First-principles data

At the r²SCAN-D4//ωB97X-D3(BJ) level, the gas-phase dissociative ionization e⁻ + InMe(CF3) → InMe⁺ + CF3 + 2 e⁻ (remark: not checked against measurements) shows a thermochemical threshold at 0 K of 8.44 eV.
According to transition-state theory on optB88-vdW//r²SCAN+rVV10, the reaction [C8H20NSi]* + Hf(NMe2)4 → NMe2* + [C8H20NSi]Hf(NMe2)3* (Hf(NMe2)4 = tetrakis(dimethylamido)hafnium) at a full inhibitor layer of butyl(dimethylamino)dimethylsilane (bound by SiMe2(nBu)(NMe2) → SiC8H20N* + ½ H2; 2.0 per nm²) on pristine W(110) (10 Pa gas pressure, 1.48 nm² cell) (remark: not checked against measurements; from a constrained structure, not a true saddle; with estimated vibrations) has a log10 of the surface reaction rate constant relative to the adsorbed state, k in s⁻¹, T = 250 °C of -20.8.
According to GGA-PBEsol, perovskite-type SrTiO3 in which zirconium replaces 3 of the titanium atoms in 8 formula units (single SQS, zero stress, space group P1, pseudocubic axes with a ≤ b ≤ c) (remark: not checked against measurements; the cell is polar, so this may be a frozen ferroelectric's response; omits the quantum motion that keeps real SrTiO3 non-polar; includes local shifts around the defects) has an ionic polarisation (point-charge model, formal valences) of 15.9 μC/cm².
According to DD-PBE0, one N atom replacing one O atom in amorphous Ga-Zn oxide (Ga:Zn atomic ratio 2:1) (O site, d(Ga–O) = 1.84, 1.88 Å and d(Zn–O) = 1.96 Å in the defect-free cell) (remark: a learned potential made the glass; not checked against measurements, and a related check on crystals missed; one site in one model) has a (1−/1+) CTL below the CBM of 2.19 eV and a (1−/1+) CTL above the VBM of 2.04 eV.
At the LAK on r²SCAN geometries level, an O atom (bonded to 3 In and 1 Ga; 2.70 Å from the defect) at an O vacancy (charge +2; the missing O was bonded to 3 In; nearest metals In at 2.2 Å, In at 2.3 Å, In at 2.6 Å, Ga at 3.3 Å and Zn at 3.7 Å) in low-density amorphous InGaZnO4 (4.75 g/cm³) (remark: such values missed their lab check; a learned potential made the glass; includes a lasting rearrangement of the glass) shows a ¹⁷O NMR quadrupolar coupling parameter C_Q of -1.87 MHz.
According to r²SCAN, an Y_Ca center in calcium fluoride (CaF2) (Fm-3m) (most stable configuration of each charge state) (remark: not checked against measurements) has a relaxation volume at charge +1, Fermi level at the top of the valence band of 0.2 Å³, a charge-state +1 relaxation volume, Fermi level pinned to the conduction band edge of 10.9 Å³, a strain derivative of the defect formation energy, dE_f/dε, for biaxial tension in the (001) plane, q = +1, EF at the VBM of -1 meV/% and a dE^f/dε under [110] uniaxial tension, charge state +1, EF = EV of 0 meV/%.
At the HSE level, wurtzite AlN with 8.33% Zn and 8.33% Ti on the cation sublattice (fully relaxed, single Al40Zn4Ti4N48 SQS) shows a piezoelectrically stiffened longitudinal sound velocity along the c axis of 9.99 km/s.
At the ωB97M-V//ωB97X-D3(BJ) level, the gas-phase dissociation IrCp(CO)(PH3)⁻ → IrCp(PH3)⁻ + CO (remark: not checked against measurements; the ion is at best metastable; a dipole-bound anion wouldn't show in this basis) shows a reaction energy for dissociation at 0 K of 1.82 eV.
At the ωB97M-V//r²SCAN+rVV10 level, the reaction NH2* + H* → NH3(g) (recombinative desorption) at an adatom and the nearest rest atom (N-H and Ga-NH2) on otherwise H-passivated GaN(0001) slab with the 2×2 N-adatom structure (cell cross-section 1.05 nm² parallel to the surface) (remark: r2SCAN+rVV10 missed its lab check on barriers) shows a forward activation energy of 2.11 eV, an Eb,rev referenced to the adsorbed products of 0.33 eV and an overall energy barrier including desorption (largest rise from any state to a later one) of 3.35 eV.
According to r²SCAN, an O atom (bonded to 2 In, 1 Ga and 1 Zn at 1.85 to 2.38 Å) in amorphous In-Ga-Zn-O (In:Ga:Zn = 1:1:2) (pristine structure from quench run 5) (remark: such values missed their lab check; a learned potential made the glass) has a ¹⁷O NMR quadrupolar coupling parameter C_Q of 3.42 MHz and an EFG tensor asymmetry of 0.32.
According to r²SCAN+rVV10, the etch step (*O)2SnF2 + H2O(g) → (*O)SnF2(OH) + *OH (H2O breaking the Sn-O back bond; once the site has reacted with 1 HF; Sn in place of the reacting Si atom; the site also has a dative bond to *OH) on OH-terminated SiO2(101) (α-cristobalite, single silanols, 4.9 OH nm⁻²) (computational cell spanning 1.63 nm² in the surface plane) (remark: the saddle covers only part of the step) has a vibrational zero-point correction to ΔE‡ with respect to the pre-reaction adsorption complex of -0.10 eV and a zero-point energy difference, transition state minus isolated reactants of 0.01 eV.
At the r²SCAN ΔSCF on r²SCAN+rVV10 geometries level, an O atom (in OH; bonded to H, and to Al and 2 Ru of the surface; one of 2 alike) of reacted H2O2 (split into 2 × OH (on Al and Ru)) on clean (110)-oriented RuAl surface (adsorbate coverage of 1.00 per nm²) (remark: its lab check passed, but had no case like this; other products may be lower) shows a binding energy of the O 1s photoemission line (zero at the Fermi level, calibrated using one measured line) of 532.29 eV.
At the RPBE level, the Al vacancy on Al/Ti-terminated D022 Al3Ti(112) (without surface reconstruction) (remark: not checked against measurements; its lowest form is Ti vacancy plus Ti on Al's site; uses lower magnetic states in which it wasn't relaxed; this ideal face wouldn't be stable in equilibrium) shows an effective formation energy (stoichiometric bulk reference, 300 °C) of 1.13 eV.
At the r²SCAN with HSE06 band edges level, Re on C's site in 3C-SiC (F-43m) (remark: a further charge may be stable) shows a q_max (stable charge states) of 3 e and a lowest value of q among the stable charge states of 0.00 e.
At the GGA-PBEsol level, SrZrO3 (perovskite) (single-domain (001) film, 0% biaxial epitaxial strain, Pnma, apc ≤ bpc, at 0 K and constant strain) (remark: not checked against measurements) shows a directionally averaged static relative permittivity εr of 38.6, a static out-of-plane permittivity of 38.1, a zero-frequency relative permittivity along a of 36.8, a b-axis static k value of 41.0 and a static εr along c of 38.2.
At the r²SCAN+rVV10 level, antipolar orthorhombic (Pbca) Hf0.5Zr0.5O2 with Ce on 6.25% of the cation sites (clamped to the polar phase's (111) plane at -2% biaxial strain, in its own lowest orientation, one quasi-random Hf15Zr15Ce2O64 cell) shows an average volume per cation of 33.03 Å³ and a mean biaxial stress (tension positive) of -8.0 GPa.